Within LAK on r²SCAN geometries, an O atom (bonded to 2 In, 1 Ga and 1 Zn; 2.82 Å from the defect) at an O vacancy holding two H (charge +2; as one H on metal and a hydroxyl; the missing O was bonded to 2 Ga and 1 Zn; nearest metals Ga at 1.8 Å, Zn at 1.9 Å, Ga at 2.4 Å, In at 2.8 Å and Zn at 3.6 Å) in InGaZnO₄ quenched into the amorphous state at 270 K ps⁻¹ (remark: such values missed their lab check; a learned potential made the glass; includes a lasting rearrangement of the glass) is found to have a quadrupole coupling C_Q of ¹⁷O of 2.14 MHz.